DFT results

We ran r2SCAN+rVV10 on Ge(100)-(2×1) + 1 Cl per dimer atom + 18.8 O/nm² (1.28 nm² supercell) (remark: a rebuilt layer, which a real surface needn't reach; from a provisional projection) and found that its average per-bond O–Ge ICOHP of introduced oxygen (coordinated by 2 Ge, at least one exceeding its height by more than 0.6 Å) is -7.51 eV and its average O-Ge bond order (ICOBI) for added O bonded to 2 Ge (at least one of them more than 0.6 Å above the O) is 0.77.